Calculated properties

We ran r²SCAN+rVV10//rev-vdW-DF2 on Rh(chd) adsorbed on Rh(211) (chd: 1,3-cyclohexadiene) (remark: the same calculation in rev-vdW-DF2 missed its lab check; the slab's lower magnetic state isn't used) and found that its formation energy (against Rh(s), CH4(g) and H2(g)) is 4.51 eV.
We ran HISS on interstitial O in non-crystalline Ga-Zn oxide of metal ratio Ga:Zn = 1:5 (at a site where it rests at charge 0 as a peroxide ion, with O bonded to Zn at 2.01 Å, Zn at 2.05 Å, Zn at 2.08 Å, and O bonded to Zn at 2.00 Å, Zn at 2.14 Å, Fermi level at the conduction band minimum, against ½O2) (remark: a learned potential made the glass; not checked against measurements, and a related check on crystals missed; one site in one model; includes a lasting rearrangement of the glass) and found that its formation energy (charge -2) is -2.47 eV.